Simulation summary

formula  symmetry  method  atomic volume [Å³ per atom]
ScB6S4  R-3  r2SCAN  12.8
AlAcO3  P6_3/mmc  r2SCAN  11.8
BiI2O6Cl  P-3  vdW-DF3-opt2  19.1
Ru2CsAs2  I4/mmm  r²SCAN+rVV10  23.8
ilmenite CdSnO3  R-3  r²SCAN+rVV10  12.9
SnRuCe  Pnma  r2SCAN  22.4
BeCu2SiSe4  I-42m  r2SCAN  19.7
PtSm2Ge3  Pmm2  r2SCAN  21.6